the O_N substitutional defect near the Al2O3/GaN(0001) interface (3.5 Å into the GaN from interface 2 (N-face (000-1) GaN against Al2O3), site bonded to 4 Ga) was studied in TASK (remark: one site in one model; shallow levels aren't counted), where its sole stable charge state within the GaN band gap equals 1 e.

Within hybrid DFT (HSE06), O-vacancy defect near the interface between Al2SiO5 and GaN(0001) (GaN(000-1) N-face/amorphous Al2SiO5, interface 2, 1.5 Å into the Al2SiO5, site with 2 Al + 1 Si nearest neighbours) (remark: one site in one model; shallow levels aren't counted; the defect moves or rebonds away from this site; its rebonding leaves an atom further out short of a bond; a lower structure may be missing) is found to have a sole stable charge state within the GaN band gap of 2 e.

a Ga dangling bond with N_3 back-bonding and an added H, near the SiO2/GaN interface on the polar faces (0.6 Å deep in GaN, interface 1, Ga-face (0001) GaN/SiO2) was studied in hybrid DFT (HSE06) (remark: one site in one model; shallow levels aren't counted; a lower structure may be missing; a form with H as a separate proton is probably lower), where its sole stable charge state within the GaN band gap equals 0.00 e.

Within DFT (r2SCAN), a substitutional O on the site of a threefold N with three Ga neighbours, near the interface between HfO2 and GaN(0001) (1.2 Å deep in GaN, interface 2, N-face (000-1) GaN/HfO2) (remark: one site in one model; shallow levels aren't counted) is found to have a sole stable charge state within the GaN band gap of 0.00 e.